Computed values

Task: estimate the r²SCAN + harmonic transition-state theory result for P diffusing interstitially in W [#229] (exposed to P2 at 1 bar, extrapolated from infinite dilution, ignoring compound formation) (remark: not checked against measurements; the barrier differs much at the rougher settings that chose the path).
Answer: common logarithm of the permeability coefficient in atoms per metre per second at 100 °C -54.6, common logarithm of the permeability coefficient in atoms per metre per second at 400 °C -22.8 and common logarithm of the permeability coefficient in atoms per metre per second at 800 °C -8.0

Q: What does r²SCAN+rVV10 + harmonic transition-state theory on rescaled r²SCAN geometries and vibrations give for N migration by the interstitial mechanism in Ru [P63/mmc] (in the fastest direction, along [001], under 1 bar of N2, as if the solution stayed dilute and no compound formed) (remark: the same calculation in r2SCAN missed its lab check on diffusivities)?
A: The common logarithm of the permeability coefficient in atoms per metre per second at 100 °C is -19.6, the common logarithm of the permeability coefficient in atoms per metre per second at 400 °C is -2.9 and the common logarithm of the permeability coefficient in atoms per metre per second at 800 °C is 4.9.

Task: estimate the PBEsol + harmonic transition-state theory on rescaled r²SCAN geometries and vibrations result for B migration by the interstitial mechanism in Mo [Im-3m] (under 1 bar each of B2H6 and H2, as if the solution stayed dilute and no compound formed) (remark: the same calculation in r2SCAN missed its lab check on diffusivities; beyond the dilute limit, so only a formal value).
Answer: common logarithm of the permeability coefficient in atoms per metre per second at 800 °C 14.8

Q: What does RPBE + harmonic transition-state theory on rescaled r²SCAN geometries and vibrations give for P diffusing interstitially in TiSi2 [#70] (in its equilibrium configuration P kicks out a host Si and occupies its site, along the fastest diffusion direction [100] (a shortest, c longest), P2 pressure of 1 bar, assuming a dilute solution and no compound formation) (remark: not checked against measurements; a lower, broken-up form of the interstitial isn't counted; one saddle of the network is mostly a move of host atoms, with an assumed prefactor; an unconverged hop may be higher)?
A: The common logarithm of the permeability coefficient in atoms per metre per second at 100 °C is -7.2, the common logarithm of the permeability coefficient in atoms per metre per second at 400 °C is 3.4 and the common logarithm of the permeability coefficient in atoms per metre per second at 800 °C is 8.4.

Task: estimate the r²SCAN + harmonic transition-state theory result for Cl diffusing interstitially in Ir [#225] (P_HCl = P_H2 = 1 bar, hypothetical dilute solution with compound formation suppressed) (remark: not checked against measurements; the small cell strains the interstitial, raising its energy; the small cell strains the saddle, raising its energy).
Answer: common logarithm of the permeability coefficient in atoms per metre per second at 100 °C -136.4, common logarithm of the permeability coefficient in atoms per metre per second at 400 °C -68.0 and common logarithm of the permeability coefficient in atoms per metre per second at 800 °C -36.3

Q: What does r²SCAN + harmonic transition-state theory give for O migration by the interstitial mechanism in Pt [Fm-3m] (under 1 bar of O2, as if the solution stayed dilute and no compound formed) (remark: this method missed its lab check on diffusivities; run without spin, though r2SCAN would give the crystal moments)?
A: The common logarithm of the permeability coefficient in atoms per metre per second at 100 °C is -24.0, the common logarithm of the permeability coefficient in atoms per metre per second at 400 °C is -5.1 and the common logarithm of the permeability coefficient in atoms per metre per second at 800 °C is 3.7.

Q: What does PBEsol + harmonic transition-state theory on rescaled r²SCAN geometries and vibrations give for C diffusing interstitially in Ni3Si [#221] (P_CH4 = P_H2 = 1 bar, hypothetical dilute solution with compound formation suppressed) (remark: not checked against measurements)?
A: The common logarithm of the permeability coefficient in atoms per metre per second at 100 °C is -32.2, the common logarithm of the permeability coefficient in atoms per metre per second at 400 °C is -5.3 and the common logarithm of the permeability coefficient in atoms per metre per second at 800 °C is 7.5.

Task: estimate the r²SCAN + harmonic transition-state theory result for S diffusing interstitially in IrAl [#221] (P_H2S = P_H2 = 1 bar, hypothetical dilute solution with compound formation suppressed) (remark: not checked against measurements; the real crystal is probably full of vacancies, unlike this ideal one; the small cell strains the interstitial, raising its energy; the small cell strains the saddle, raising its energy).
Answer: common logarithm of the permeability coefficient in atoms per metre per second at 100 °C -86.5, common logarithm of the permeability coefficient in atoms per metre per second at 400 °C -39.2 and common logarithm of the permeability coefficient in atoms per metre per second at 800 °C -17.2

Q: What does RPBE + harmonic transition-state theory on rescaled r²SCAN geometries and vibrations give for O diffusing interstitially in Au [#225] (exposed to O2 at 1 bar, extrapolated from infinite dilution, ignoring compound formation) (remark: the same calculation in r2SCAN missed its lab check on diffusivities)?
A: The common logarithm of the permeability coefficient in atoms per metre per second at 100 °C is -9.0, the common logarithm of the permeability coefficient in atoms per metre per second at 400 °C is 3.2 and the common logarithm of the permeability coefficient in atoms per metre per second at 800 °C is 8.9.

Q: What does r²SCAN+rVV10 + harmonic transition-state theory on rescaled r²SCAN geometries and vibrations give for Cl diffusing interstitially in NiSi [#62] (kick-out configuration with Cl in place of Si at the energy minimum, transport along the fastest axis [010], HCl/H2 atmosphere with 1 bar of each gas, hypothetical dilute solution with no compound forming) (remark: not checked against measurements; the small cell strains the interstitial, raising its energy; the small cell strains the saddle, raising its energy; one saddle of the network is mostly a move of host atoms, with an assumed prefactor; an unconverged hop may be higher; a lower path may have been missed; reaching this path from the most stable site may cost more)?
A: The common logarithm of the permeability coefficient in atoms per metre per second at 100 °C is -79.8, the common logarithm of the permeability coefficient in atoms per metre per second at 400 °C is -36.5 and the common logarithm of the permeability coefficient in atoms per metre per second at 800 °C is -16.3.

Task: estimate the RPBE + harmonic transition-state theory on rescaled r²SCAN geometries and vibrations result for O diffusing interstitially in RuAl [#221] (exposed to O2 at 1 bar, extrapolated from infinite dilution, ignoring compound formation) (remark: not checked against measurements).
Answer: common logarithm of the permeability coefficient in atoms per metre per second at 400 °C 9.7 and common logarithm of the permeability coefficient in atoms per metre per second at 800 °C 12.9

Q: What does r²SCAN + harmonic transition-state theory on rescaled RPBE geometries and vibrations give for O migration by the interstitial mechanism in Ni [Fm-3m] (ferromagnetic, under 1 bar of O2, as if the solution stayed dilute and no compound formed) (remark: the same calculation in RPBE missed its lab check on diffusivities; this functional tends to overestimate metals' moments)?
A: The common logarithm of the permeability coefficient in atoms per metre per second at 100 °C is 1.3, the common logarithm of the permeability coefficient in atoms per metre per second at 400 °C is 8.8 and the common logarithm of the permeability coefficient in atoms per metre per second at 800 °C is 12.3.

Task: estimate the PBEsol + harmonic transition-state theory on rescaled r²SCAN geometries and vibrations result for H diffusing interstitially in Ni3Al [#221] (tunneling neglected, 1 bar H2, assuming a dilute solution and no compound formation) (remark: not checked against measurements; run without spin, though r2SCAN would give the crystal moments; beyond the dilute limit, so only a formal value).
Answer: common logarithm of the permeability coefficient in atoms per metre per second at 100 °C 12.3, common logarithm of the permeability coefficient in atoms per metre per second at 400 °C 15.6 and common logarithm of the permeability coefficient in atoms per metre per second at 800 °C 17.2

Task: estimate the r²SCAN + harmonic transition-state theory result for O diffusing interstitially in CuAl2 [#140] (direction of maximum diffusivity [001], in O2 at 1 bar, extrapolated from infinite dilution, compound phases not considered) (remark: not checked against measurements; beyond the dilute limit, so only a formal value).
Answer: common logarithm of the permeability coefficient in atoms per metre per second at 100 °C 53.3, common logarithm of the permeability coefficient in atoms per metre per second at 400 °C 37.5 and common logarithm of the permeability coefficient in atoms per metre per second at 800 °C 30.2

Task: estimate the RPBE + harmonic transition-state theory on rescaled r²SCAN geometries and vibrations result for H diffusing interstitially in Ti2N [#136] (w/o tunneling, ∥ [001] (fastest axis), P_H2 = 1 bar, hypothetical dilute solid solution with no compound formed) (remark: not checked against measurements; rough, as the barrier is comparable to kT; beyond the dilute limit, so only a formal value).
Answer: common logarithm of the permeability coefficient in atoms per metre per second at 100 °C 21.8 and common logarithm of the permeability coefficient in atoms per metre per second at 400 °C 20.6

Q: What does PBEsol + harmonic transition-state theory on rescaled r²SCAN geometries and vibrations give for O diffusing interstitially in TiAl [#123] (along the fastest axis, almost isotropic, O2 pressure of 1 bar, dilute-solution approximation, compound formation neglected) (remark: not checked against measurements; run without spin, though r2SCAN would give the crystal moments; a lower path may have been missed; reaching this path from the most stable site may cost more; beyond the dilute limit, so only a formal value)?
A: The common logarithm of the permeability coefficient in atoms per metre per second at 100 °C is 51.6, the common logarithm of the permeability coefficient in atoms per metre per second at 400 °C is 36.6 and the common logarithm of the permeability coefficient in atoms per metre per second at 800 °C is 29.7.

Task: estimate the RPBE + harmonic transition-state theory on rescaled r²SCAN geometries and vibrations result for F diffusing interstitially in HfN [#225] (exposed to F2 at 1 bar, extrapolated from infinite dilution, ignoring compound formation) (remark: not checked against measurements).
Answer: common logarithm of the permeability coefficient in atoms per metre per second at 100 °C -13.9, common logarithm of the permeability coefficient in atoms per metre per second at 400 °C 0.2 and common logarithm of the permeability coefficient in atoms per metre per second at 800 °C 6.8

Q: What does RPBE + harmonic transition-state theory on rescaled r²SCAN geometries and vibrations give for B diffusing interstitially in TiC [#225] (P_B2H6 = P_H2 = 1 bar, hypothetical dilute solution with compound formation suppressed) (remark: not checked against measurements)?
A: The common logarithm of the permeability coefficient in atoms per metre per second at 100 °C is -13.3, the common logarithm of the permeability coefficient in atoms per metre per second at 400 °C is 5.0 and the common logarithm of the permeability coefficient in atoms per metre per second at 800 °C is 13.5.

Task: estimate the r²SCAN + harmonic transition-state theory result for S diffusing interstitially in Rh [#225] (exposed to S2 at 1 bar, extrapolated from infinite dilution, ignoring compound formation) (remark: not checked against measurements; the small cell strains the saddle, raising its energy).
Answer: common logarithm of the permeability coefficient in atoms per metre per second at 100 °C -25.4, common logarithm of the permeability coefficient in atoms per metre per second at 400 °C -6.4 and common logarithm of the permeability coefficient in atoms per metre per second at 800 °C 2.5

Task: estimate the r²SCAN+rVV10 + harmonic transition-state theory on rescaled r²SCAN geometries and vibrations result for H diffusing interstitially in TiN [#225] (tunneling neglected, 1 bar H2, assuming a dilute solution and no compound formation) (remark: not checked against measurements).
Answer: common logarithm of the permeability coefficient in atoms per metre per second at 100 °C -19.6, common logarithm of the permeability coefficient in atoms per metre per second at 400 °C -2.3 and common logarithm of the permeability coefficient in atoms per metre per second at 800 °C 5.7

Task: estimate the r²SCAN + harmonic transition-state theory on rescaled RPBE geometries and vibrations result for N diffusing interstitially in Co [#225] (FM, p(N2) = 1 bar, dilute-solution approximation, compound formation neglected) (remark: the same calculation in RPBE missed its lab check on diffusivities; this functional tends to overestimate metals' moments).
Answer: common logarithm of the permeability coefficient in atoms per metre per second at 100 °C -18.1, common logarithm of the permeability coefficient in atoms per metre per second at 400 °C -1.9 and common logarithm of the permeability coefficient in atoms per metre per second at 800 °C 5.7

Task: estimate the r²SCAN+rVV10 + harmonic transition-state theory on rescaled r²SCAN geometries and vibrations result for F diffusing interstitially in TiSi [#62] (direction of maximum diffusivity [010], in F2 at 1 bar, extrapolated from infinite dilution, compound phases not considered) (remark: not checked against measurements; beyond the dilute limit, so only a formal value).
Answer: common logarithm of the permeability coefficient in atoms per metre per second at 100 °C 15.0, common logarithm of the permeability coefficient in atoms per metre per second at 400 °C 16.2 and common logarithm of the permeability coefficient in atoms per metre per second at 800 °C 16.9

Q: What does r²SCAN + harmonic transition-state theory give for O diffusing interstitially in Ta [#229] (exposed to O2 at 1 bar, extrapolated from infinite dilution, ignoring compound formation) (remark: this method missed its lab check on diffusivities; beyond the dilute limit, so only a formal value)?
A: The common logarithm of the permeability coefficient in atoms per metre per second at 100 °C is 59.6, the common logarithm of the permeability coefficient in atoms per metre per second at 400 °C is 41.0 and the common logarithm of the permeability coefficient in atoms per metre per second at 800 °C is 32.4.

Task: estimate the RPBE + harmonic transition-state theory on rescaled r²SCAN geometries and vibrations result for H migration by the interstitial mechanism in VN [P-6m2] (no tunneling, in the fastest direction, along [001], under 1 bar of H2, as if the solution stayed dilute and no compound formed) (remark: not checked against measurements).
Answer: common logarithm of the permeability coefficient in atoms per metre per second at 100 °C -6.1, common logarithm of the permeability coefficient in atoms per metre per second at 400 °C 5.5 and common logarithm of the permeability coefficient in atoms per metre per second at 800 °C 10.8